{"formula": "Ag3Pt", "sg": "Pm-3m", "case": "(111) surface, 6.9 Å film", "xc": "r2SCAN", "remark": "doubtful", "average DOS within approximately ±0.2 eV of the Fermi level [states/eV per atom]": 0.182}